Calculations on the reaction O-[C3H7Cl2Si]* + Hf(NMe2)4 → O-Hf(NMe2)3* + [C3H7Cl2Si]NMe2* (Hf(NMe2)4 = tetrakis(dimethylamido)hafnium) at a full inhibitor layer of trichloro(propyl)silane (bound by Si(nPr)Cl3 + H* → SiC3H7Cl2* + HCl; 2.5 per nm²) on a-HfO₂ slab with 6.7 surface OH per nm² (supercell area of 1.19 nm²) with ωB97M-V//r2SCAN+rVV10 (remark: not checked against measurements; one patch of a glass that a learned potential made) yield a transition-state level, with the zero of energy at the separated reactants of 1.43 eV and a reaction barrier from the adsorbed state of 2.49 eV. With HSE06-D3(BJ)//r2SCAN+rVV10, we obtain for the reaction [C5H13O2Si]* + Ru(tmm)(CO)3 → [C5H13O2Si]Ru(tmm)(CO)2* + CO (Ru(tmm)(CO)3 = tricarbonyl(trimethylenemethane)ruthenium) at a full inhibitor layer of trimethoxy(propyl)silane (bound by Si(nPr)(OMe)3 + H* → SiC5H13O2* + CH4O; 1.6 per nm²), less one molecule per cell, on a-Ta₂O₅ slab with 4.7 surface OH per nm² (supercell area of 1.27 nm²) (remark: not checked against measurements; an unconfirmed saddle; one patch of a glass that a learned potential made; the slab has a lower form) a transition-state level, with the zero of energy at the separated reactants of 1.34 eV and a reaction barrier from the adsorbed state of 2.13 eV. Calculations on the reaction O-[C3H9Si]* + Ru(EtCp)2 → O-Ru(EtCp)* + [C3H9Si]EtCp (Ru(EtCp)2 = bis(ethylcyclopentadienyl)ruthenium) at a full inhibitor layer of (dimethylamino)trimethylsilane (bound by SiMe3(NMe2) + H* → SiC3H9* + C2H7N; 2.5 per nm²) on α-cristobalite SiO2(101) with 4.9 single silanols per nm² (1.63 nm² cell) with ωB97M-V//r2SCAN+rVV10 (remark: not checked against measurements; from a constrained structure, not a true saddle) yield a transition-state level, with the zero of energy at the separated reactants of 4.52 eV and a reaction barrier from the adsorbed state of 5.25 eV. Calculations on the reaction [C5H7O2]* + MoCl5 → Cl* + [C5H7O2]MoCl4* at a full inhibitor layer of acetylacetone (enol) (bound by Hacac → C5H7O2* + ½ H2; 3.4 per nm²) on pristine (100) surface of TiN (supercell area of 1.78 nm²) with rev-vdW-DF2//r2SCAN+rVV10 (remark: not checked against measurements; from a constrained structure, not a true saddle) yield a transition-state level, with the zero of energy at the separated reactants of 0.52 eV. Calculations on the reaction Si-O + HCl → Si-Cl + H-O of one molecule with one Si-O bond in porous OSG (SiCOH) with CH3/Si = 2/3 (Si₂₇C₁₈O₄₅H₅₄ cell) (for one 1.64 Å Si–O bond selected for low transition-state energy, attacked Si coordinated by 3 O and 1 C, leaving O by 2 Si, Si–O–Si angle 133°) with rev-vdW-DF2 on r2SCAN+rVV10 geometries (remark: barely checked against measurements; the glass is a bond-switching model; probably about 0.2 eV too low, to judge by coupled cluster on molecules; a higher saddle may lie on the way) yield an energy of the transition state with respect to the separated reactants (free molecule and glass) of 0.85 eV and a barrier to reaction from the molecule's energetically most favourable state beside the bond of 1.25 eV. With rev-vdW-DF2//r2SCAN+rVV10, we obtain for the reaction Hacac → acac* + H* (by O-H scission; Hacac = acetylacetone (enol)) on a-MoO₃ surface (4.1 OH nm⁻²) representing the native oxide of molybdenum (supercell area of 1.46 nm²) (remark: r2SCAN+rVV10 missed its lab check on barriers; one patch of a glass that a learned potential made) a transition-state level, with the zero of energy at the separated reactants of -0.43 eV. With rev-vdW-DF2//r2SCAN+rVV10, we obtain for the reaction Ru(EtCp)2 → Ru(EtCp)* + EtCp* (Ru(EtCp)2 = bis(ethylcyclopentadienyl)ruthenium) at a full inhibitor layer of acetylacetone (enol) (bound by Hacac → C5H7O2* + ½ H2; 3.3 per nm²) on bare Mo(110) slab (supercell area of 1.54 nm²) (remark: not checked against measurements; a surface atom is drawn up, over an unknown barrier; from a constrained structure, not a true saddle; its electronic state is in doubt) a transition-state level, with the zero of energy at the separated reactants of 6.17 eV, a reaction barrier from the adsorbed state of 6.75 eV and an increase in TS energy caused by the inhibitor, relative to the uninhibited surface, each at its best site of 8.34 eV. With optB88-vdW//r2SCAN+rVV10, we obtain for the reaction Ru(tmm)(CO)3 → Ru(tmm)(CO)2* + CO (Ru(tmm)(CO)3 = tricarbonyl(trimethylenemethane)ruthenium) at a full inhibitor layer of butylphosphonic acid (bound by BuPO3H2 + OH* → PC4H10O3* + H2O; 3.4 per nm²) on a-TiO₂ slab with 4.1 surface OH per nm² (supercell area of 1.46 nm²) (remark: not checked against measurements; one patch of a glass that a learned potential made) a transition-state level, with the zero of energy at the separated reactants of 1.40 eV, a reaction barrier from the adsorbed state of 2.35 eV, an increase in TS energy caused by the inhibitor, relative to the uninhibited surface, each at its best site of 0.68 eV, a reaction energy from the separated reactants to the adsorbed products of 0.87 eV and a reaction energy from the separated reactants to the separated products of 1.08 eV. With r2SCAN+rVV10, we obtain for the reaction Ru(EtCp)(dmpd) → C14H19Ru* + H* (by C-H scission; Ru(EtCp)(dmpd) = (2,4-dimethylpentadienyl)(ethylcyclopentadienyl)ruthenium) at a full inhibitor layer of bis(dimethylamino)dimethylsilane (bound by SiMe2(NMe2)2 → SiC6H17N2* + ½ H2; 1.9 per nm²) on bare Ru(0001) slab (supercell area of 1.57 nm²) (remark: not checked against measurements; an unconfirmed saddle; the inhibitors move aside, over an unknown barrier) a transition-state level, with the zero of energy at the separated reactants of 0.31 eV, a reaction barrier from the adsorbed state of 1.13 eV and an increase in TS energy caused by the inhibitor, relative to the uninhibited surface, each at its best site of 1.96 eV. Calculations on the reaction Ru(tmm)(CO)3 → Ru(CO)3* + tmm* (Ru(tmm)(CO)3 = tricarbonyl(trimethylenemethane)ruthenium) on disordered RuO2 layer on Ru(0001), with 3.8 OH per nm² (a model of ruthenium's native oxide) (1.57 nm² cell) with RPBE//r2SCAN+rVV10 (remark: r2SCAN+rVV10 missed its lab check on barriers; its electronic state is in doubt; one patch of a glass that a learned potential made) yield a transition-state level, with the zero of energy at the separated reactants of 2.97 eV. With r2SCAN+rVV10, we obtain for the reaction Si-O + H2 → Si-H + H-O of one molecule with one Si-O bond in fluorine-doped silicate glass (SiOF) with 7 at% F (Si₃₆F₈O₆₈ supercell) (site selected for a low-lying product state, Si–O distance 1.63 Å, first shell of 4 O for the attacked Si and 2 Si for the leaving O, Si–O–Si = 123°) (remark: barely checked against measurements; the glass is a bond-switching model; probably about 0.2 eV too low, to judge by coupled cluster on molecules) an energy of the transition state with respect to the separated reactants (free molecule and glass) of 2.24 eV and a barrier to reaction from the molecule's energetically most favourable state beside the bond of 2.26 eV. Calculations on the reaction [C4H12NSi]* + Hf(NMe2)4 → NMe2* + [C4H12NSi]Hf(NMe2)3* (Hf(NMe2)4 = tetrakis(dimethylamido)hafnium) at a full inhibitor layer of bis(dimethylamino)dimethylsilane (bound by SiMe2(NMe2)2 → SiC4H12N* + C2H6N*; 1.3 per nm²) on bare W(110) (1.48 nm² cell) with optB88-vdW//r2SCAN+rVV10 (remark: not checked against measurements; from a constrained structure, not a true saddle) yield a transition-state level, with the zero of energy at the separated reactants of 2.29 eV and a reaction barrier from the adsorbed state of 3.22 eV.